Computed values

hexagonal Y10Bi3Te3 in P-62m / r²SCAN+rVV10 / electrons per atom (filled shells, Y 4d): 2.3 / band centre from the Fermi level (filled shells, Y 4d): -1.96 eV / electrons per atom (filled shells, Bi 6s): 1.5 / band centre from the Fermi level (filled shells, Bi 6s): -11.65 eV / electrons per atom (filled shells, Bi 6p): 3.7 / band centre from the Fermi level (filled shells, Bi 6p): -3.21 eV
hexagonal DyCuSn in P6_3/mmc / DFT-r2SCAN / electrons per atom (filled shells, Dy 5d): 2.2 / band centre from the Fermi level (filled shells, Dy 5d): -2.48 eV / electrons per atom (filled shells, Cu 3d): 9.7 / band centre from the Fermi level (filled shells, Cu 3d): -3.24 eV / electrons per atom (filled shells, Sn 5s): 1.3 / band centre from the Fermi level (filled shells, Sn 5s): -7.99 eV
KFe2Cl6 in P-1 / r²SCAN+U+rVV10 / electrons per atom (filled shells, K 3p): 6.0 / band centre from the valence band top (filled shells, K 3p): -12.22 eV / electrons per atom (filled shells, Fe 3d): 6.0 / band centre from the valence band top (filled shells, Fe 3d): -4.85 eV / electrons per atom (filled shells, Cl 3p): 5.6 / band centre from the valence band top (filled shells, Cl 3p): -2.50 eV
tetragonal La2Pt4Ge3Si in P-4m2 / DFT-r2SCAN / electrons per atom (filled shells, La 5d): 2.2 / band centre from the Fermi level (filled shells, La 5d): -2.86 eV / electrons per atom (filled shells, La 4f): 0.2 / band centre from the Fermi level (filled shells, La 4f): -2.25 eV / electrons per atom (filled shells, Pt 5d): 8.9 / band centre from the Fermi level (filled shells, Pt 5d): -3.97 eV